Relaxed structures from a DFT study of the reaction MoO2(acac)2* → MoO2(acac)* + acac* on Mo(110) precovered with 1.1 acac per nm²

They can include metastable forms and reference structures, such as a clean host or a free molecule. Learned potentials proposed many of the starting structures, and made any amorphous part.

A slab (C10H14Mo100O4), relaxed in rev-vdW-DF2 with the first 50 atoms held:
128
Lattice="13.6343 0 0 -4.5448 12.8545 0 0 0 27.5" pbc="T T F"
Mo 0 0 6
Mo 2.727 0 6
Mo 5.454 0 6
Mo 8.181 0 6
Mo 10.907 0 6
Mo -0.909 2.571 6
Mo 1.818 2.571 6
Mo 4.545 2.571 6
Mo 7.272 2.571 6
Mo 9.998 2.571 6
Mo -1.818 5.142 6
Mo 0.909 5.142 6
Mo 3.636 5.142 6
Mo 6.363 5.142 6
Mo 9.089 5.142 6
Mo -2.727 7.713 6
Mo 0 7.713 6
Mo 2.727 7.713 6
Mo 5.454 7.713 6
Mo 8.181 7.713 6
Mo -3.636 10.284 6
Mo -0.909 10.284 6
Mo 1.818 10.284 6
Mo 4.545 10.284 6
Mo 7.272 10.284 6
Mo 0.909 1.286 8.226
Mo 3.636 1.286 8.226
Mo 6.363 1.286 8.226
Mo 9.089 1.286 8.226
Mo 11.816 1.286 8.226
Mo 0 3.856 8.226
Mo 2.727 3.856 8.226
Mo 5.454 3.856 8.226
Mo 8.181 3.856 8.226
Mo 10.907 3.856 8.226
Mo -0.909 6.427 8.226
Mo 1.818 6.427 8.226
Mo 4.545 6.427 8.226
Mo 7.272 6.427 8.226
Mo 9.999 6.427 8.226
Mo -1.818 8.998 8.226
Mo 0.909 8.998 8.226
Mo 3.636 8.998 8.226
Mo 6.363 8.998 8.226
Mo 9.089 8.998 8.226
Mo -2.727 11.569 8.226
Mo 0 11.569 8.226
Mo 2.727 11.569 8.226
Mo 5.454 11.569 8.226
Mo 8.181 11.569 8.226
Mo 8.179 0.015 10.438
Mo 10.915 0.002 10.446
Mo -0.905 2.576 10.443
Mo 4.531 2.578 10.45
Mo 7.248 2.564 10.448
Mo 0.896 5.134 10.428
Mo -2.734 7.732 10.413
Mo -0.014 7.684 10.431
Mo 8.195 7.727 10.416
Mo -0.905 10.289 10.449
Mo 4.539 10.306 10.444
Mo 7.265 10.286 10.435
Mo 0.005 0.004 10.456
Mo 2.729 0.007 10.455
Mo 1.821 2.579 10.453
Mo 9.998 2.579 10.46
Mo 3.627 5.147 10.483
Mo 6.368 5.122 10.492
Mo 9.076 5.135 10.515
Mo 11.791 5.152 10.48
Mo 2.728 7.724 10.502
Mo 5.438 7.708 10.457
Mo -3.639 10.297 10.451
Mo 1.836 10.28 10.496
Mo 0.91 12.85 10.472
Mo 9.063 1.232 12.557
Mo 0.901 1.292 12.592
Mo 3.631 1.311 12.591
Mo 6.344 1.255 12.561
Mo 11.815 1.293 12.589
Mo 0.005 3.859 12.57
Mo 2.741 3.855 12.598
Mo -0.916 6.41 12.561
Mo 4.556 6.454 12.638
Mo -1.851 8.993 12.562
Mo 0.771 9.007 12.63
Mo 6.378 9.032 12.558
Mo 9.096 9.036 12.56
Mo -2.731 11.586 12.601
Mo -0.074 11.605 12.62
Mo 5.473 11.575 12.556
Mo 8.189 11.585 12.594
Mo 8.192 3.721 12.71
Mo 10.922 3.765 12.654
Mo 5.447 3.913 12.678
Mo 1.751 6.447 12.694
Mo 9.968 6.454 12.685
Mo 7.245 6.557 12.669
Mo 3.725 9.043 12.739
Mo 2.688 11.542 12.663
O 3.705 7.509 14.241
O 9.648 4.065 14.277
O 6.905 4.334 14.253
O 2.752 10.109 14.294
C 9.761 5.425 14.654
C 7.123 5.652 14.703
C 8.493 6.155 14.734
C 2.443 7.062 14.719
C 1.527 9.535 14.685
C 1.439 8.107 14.841
H 0.586 11.431 15.177
H 8.564 7.078 15.318
H 0.545 7.791 15.387
H 3.117 5.175 15.549
H 11.715 5.182 15.536
H 5.17 5.78 15.589
C 0.728 10.42 15.61
C 10.741 5.628 15.788
C 2.522 6.053 15.841
C 6.203 6.061 15.822
H -0.262 9.992 15.816
H 10.89 6.701 15.979
H 6.236 7.147 15.983
H 1.512 5.7 16.092
H 1.27 10.556 16.565
H 10.364 5.153 16.712
H 2.97 6.505 16.747
H 6.502 5.551 16.756
